Computed values

| compound | space group | theory | formation energy [eV per atom] |
|---|---|---|---|
| Co$_3$BSn | Pm$\bar{3}$m | GGA-PBEsol | -0.19 |